{"compound": "MnAl2O4 spinel", "space_group": "Fd-3m", "system": "neutral Mn vacancy, 56-atom cell, from the pure elements", "method": "PBE", "energy of formation [eV]": 3.3}
{"compound": "Be12 Ta1", "space_group": "C2/m", "system": "neutral antisite Ta on the Be sublattice (TaBe) (14-fold site), in the beryllium-rich limit, using a cell of 26 atoms", "method": "PBEsol", "energy of formation [eV]": 3.4}
{"compound": "FeCoNi", "space_group": "I4mm", "system": "(100) surface, 3.7 Å film", "method": "PBEsol", "mean NN distance [Å]": 2.321, "vertical distance between the film's topmost and bottommost nuclei [Å]": 2.355, "shortest interatomic distance d_min [Å]": 2.199}
{"compound": "zincblende cadmium sulfide", "expt.": "band gap 2.5 eV (β, zincblende)", "method": "revPBE", "computed maximum gap around the Fermi energy [eV]": 1.139, "computed HOMO-LUMO gap [eV]": 1.139}
{"compound": "ordered Zn0.5Cd0.5Al2O4", "space_group": "F-43m", "method": "PBEsol", "polycrystalline shear wave velocity [km/s]": 4.054, "Debye temperature ΘD from the average sound velocity [K]": 626.1}
{"compound": "InGaSb2", "space_group": "Pmn21", "system": "(100) surface, 8.9 Å film", "method": "PBE", "electron affinity (EA) [eV]": 3.9}
{"compound": "Au1 H1 O2", "space_group": "Pmn21", "method": "PBE", "volumetric mass density [g/cm³]": 9.204, "mean NN distance [Å]": 1.426, "lattice constant a [Å]": 3.593, "b-axis length [Å]": 4.463, "lattice constant c [Å]": 5.175, "mean nearest-neighbour (NN) distance of gold for a coordination number of 6 [Å]": 2.225}
{"compound": "Pd3 Pt2", "system": "(100)-cut slab, approx. thickness: 8 Å, orientation: {211} (parent cubic basis)", "method": "PBEsol", "electronic density of states near the Fermi level (within about 0.2 eV) [states/eV per atom]": 2.074}
{"compound": "titanium aluminide", "space_group": "Pmmm", "method": "PBE", "lattice constant a [Å]": 3.071, "b-axis length [Å]": 3.816, "lattice constant c [Å]": 8.594}
{"compound": "Ge1 Ru1 S1 (100) surface", "space_group": "Pmn21", "system": "7.4 Å thick film", "method": "PBE0@PBE", "computed Eg^dir [eV]": 0.450}
{"compound": "rutile TiO2", "space_group": "P42/mnm", "system": "(110) surface, 6.5 Å film", "expt.": "bulk TiO2 (rutile, P42/mnm): smallest direct gap 3.2 eV", "method": "r²SCAN", "computed Eg^dir [eV]": 2.817}
{"compound": "Si2 Ta1 Ti1 (11-20) surface", "space_group": "R-3m", "system": "3.6 Å thick film", "method": "PBEsol", "electron work function [eV]": 4.4}
{"compound": "S4 Sn1 Zr1", "space_group": "P3m1", "system": "substitutional I on the S site (IS) (site 3 of 8), 1 of 24 replaced", "method": "PBE+D3(BJ)", "lattice constant a [Å]": 3.669, "lattice constant c [Å]": 23.65, "average distance from the dopant site to its 3 nearest neighbors [Å]": 3.012, "per-atom volume change ΔV/V0 [%]": 2.791}
{"compound": "cubic spinel zinc indate", "method": "MACE-MPA-0 (machine-learned potential)", "E_f [eV per atom]": -1.7}
{"compound": "As1 Ga3 P2 (110) surface", "space_group": "Cmc21", "system": "11.4 Å thick film", "method": "PBEsol", "IP [eV]": 5.2}
{"compound": "TiNbGe2Si2", "space_group": "C2", "method": "PBE", "electronic density of states near the Fermi level (within about 0.2 eV) [states/eV per atom]": 0.282}
{"compound": "delafossite CuRhO2", "space_group": "R-3m", "system": "substitutional Mn on the Rh site (MnRh), 1 of 7 replaced", "method": "PBEsol", "remark": "doubtful", "total magnetic moment per cell [Bohr magnetons]": 4}
{"compound": "B3 Ga1 N2 P2", "space_group": "Cm", "method": "PBE+D3(BJ)", "electronic density of states near the Fermi level (within about 0.4 eV) [states/eV per atom]": 0.092}
{"compound": "ordered Al0.75In0.25P0.25As0.75", "space_group": "Pm", "system": "neutral antisite In on the Al sublattice (InAl) (next to 4 As), 32-atom supercell, elemental reference states", "method": "r²SCAN", "remark": "doubtful: it includes the strain energy of another functional's geometry", "energy of formation [eV]": 0.7}
{"compound": "ordered LaBr0.5Cl2.5", "space_group": "Pm", "method": "PBEsol", "volume per atom [Å³ per atom]": 27}
{"compound": "GeSnSTe", "space_group": "R3m", "system": "(11-20) surface, 6.3 Å film", "method": "HSE06@PBE", "computed Eg^dir [eV]": 1.377}
{"compound": "silver(III) oxide (010) surface", "space_group": "Fdd2", "system": "12.8 Å thick film", "method": "PBEsol", "computed band gap [eV]": 0.2}
{"compound": "Co1 Ge1 Ni1 Si1 (001) surface", "space_group": "P21/m", "system": "11.7 Å thick film", "method": "PET-OMat-S (machine-learned potential)", "surface energy [J m-2]": 1.5}
{"compound": "ordered CdTe0.125S0.375Se0.5", "space_group": "R3m", "method": "PBEsol", "hole conductivity effective mass (directional harmonic mean) [m0]": 0.170, "energy relative to the composition-weighted average of Cd2SSe and Cd2TeSe in their R3m forms [meV atom⁻¹]": 7.575}
{"compound": "rock-salt HfC", "space_group": "Fm-3m", "system": "(110) surface, 8.1 Å film", "method": "LDA", "mean NN distance [Å]": 2.217, "vertical distance between the film's topmost and bottommost nuclei [Å]": 6.362, "shortest interatomic distance d_min [Å]": 2.161}
{"compound": "Ge3Si", "space_group": "R3m", "system": "(11-20) surface, 4.0 Å film, hydrogen-capped", "method": "r²SCAN", "E_surf with the bulk solid and H2 molecules as reference states [J m-2]": 0.270}
{"compound": "calcium diantimonide (010) surface", "space_group": "P21/m", "system": "4.3 Å thick film", "method": "PBE", "mean NN distance [Å]": 2.964, "vertical distance between the film's topmost and bottommost nuclei [Å]": 2.612, "shortest interatomic distance d_min [Å]": 2.800}
{"compound": "Fe1 Ru1", "space_group": "Pm-3m", "method": "vdW-DF-cx", "electronic density of states near the Fermi level (within about 0.2 eV) [states/eV per atom]": 1.427, "avg. Fermi velocity vF [10⁵ m/s]": 3.642, "electron spin polarization in an energy window around EF [%]": -16.60, "maximum atom-resolved spin moment [Bohr magnetons]": 2.469}
{"compound": "ferroelectric lithium tantalate (11-20) surface", "system": "10.3 Å thick film", "method": "PBEsol", "mean NN distance [Å]": 1.896, "vertical distance between the film's topmost and bottommost nuclei [Å]": 9.688, "shortest interatomic distance d_min [Å]": 1.795}
{"compound": "Ag1 In1 (11-20) surface", "space_group": "P-6m2", "system": "11.1 Å thick film", "method": "vdW-DF-cx", "electron work function [eV]": 3.9}
{"compound": "Cd2 Hg3 Mg1 Te6", "space_group": "P3m1", "method": "r²SCAN", "E_f [eV per atom]": -0.5}
{"compound": "zinc telluride", "system": "(10-10)-cut slab, thickness of about 11 Å, with substitution of the outermost Te by Se", "method": "PBE+D3", "electron affinity (EA) [eV]": 4.1}